With DFT-HSE06, we obtain for a Tc-for-Si substitution in 4H-SiC (4H polytype, charge +1, spin 1, on the quasi-cubic site of Si, about C3v symmetry, nucleus: Si with 4 C at 1.87 to 1.91 Å, 3.09 Å from the atom with the most spin, mean of 3 alike) (remark: the isotropic part lacks core polarization) a weakest principal silicon-29 hyperfine coupling of -20.0 MHz, an intermediate-magnitude principal value of the ²⁹Si hyperfine tensor of -20.4 MHz and a ²⁹Si principal hyperfine coupling constant of largest magnitude of -26.7 MHz. Calculations on Au on Si's site next to Sn on Si's site in diamond cubic Si (Fd-3m) (charge +1, spin 1, about C3v symmetry, nucleus: Si with 3 Si at 2.34 to 2.37 Å and 1 Sn at 2.54 Å, 4.24 Å from the atom with the most spin, mean of 3 alike) with DFT-HSE06 (remark: the ground state is unsure; the isotropic part lacks core polarization) yield a weakest principal silicon-29 hyperfine coupling of -0.77 MHz, an intermediate-magnitude principal value of the ²⁹Si hyperfine tensor of -0.95 MHz and a ²⁹Si principal hyperfine coupling constant of largest magnitude of -5.72 MHz.